SiMe4 adsorbed on bare TiN(100), coverage 0.86 per nm², intact by r²SCAN+rVV10 → shortest interfacial H-Ti bond, adsorbate H to substrate Ti 2.44 Å